First-principles data

[r2SCAN] Ag (space group Fm-3m, #225), one nitrogen atom captured by a single vacancy, vacancies in thermal equilibrium, N2 partial pressure of 1 bar, neglecting compound formation (remark: not checked against measurements; a site further from the vacancy may bind it more): log10 of the solubility in N atoms per host atom (100 °C) = -55.6, log10 of the solubility in N atoms per host atom (400 °C) = -32.2, log10 of the solubility in N atoms per host atom (800 °C) = -21.3
[r²SCAN+rVV10 on rescaled r²SCAN geometries] Mo3Si (space group Pm-3n, #223), N in an interstitial position, p(NH3) = p(H2) = 1 bar, assuming no compound formation (remark: not checked against measurements): log10 of the solubility in N atoms per host atom (100 °C) = -37.8, log10 of the solubility in N atoms per host atom (400 °C) = -20.1, log10 of the solubility in N atoms per host atom (800 °C) = -11.7
[r²SCAN+rVV10 on rescaled r²SCAN geometries] AlNi3 (space group Pm-3m, #221), N in an interstitial position, at 1 bar N2, assuming no compound formation (remark: not checked against measurements; run without spin, though r2SCAN would give the crystal moments): log10 of the solubility in N atoms per host atom (400 °C) = -2.5, log10 of the solubility in N atoms per host atom (800 °C) = -3.5